tetragonal Sc₄CAs₂ [I4/mmm], on the lattice of Sc4CSb2 by DFT (r2SCAN) → second-order elastic constant C33 87.92 GPa, second-order elastic constant C44 37.15 GPa, Poisson's ratio (Voigt–Reuss–Hill average) 0.146, longitudinal wave velocity of the polycrystalline aggregate 5.232 km/s, transverse wave speed cT in a polycrystalline solid 3.368 km/s, elastic Debye temperature θD 399.4 K
hexagonal TiMoPbC [P6₃mc] by DFT-PBEsol → second-order elastic constant C33 227.3 GPa, second-order elastic constant C44 74.56 GPa, Poisson's ratio (Voigt–Reuss–Hill average) 0.275, longitudinal wave velocity of the polycrystalline aggregate 4.838 km/s, transverse wave speed cT in a polycrystalline solid 2.695 km/s, elastic Debye temperature θD 360.9 K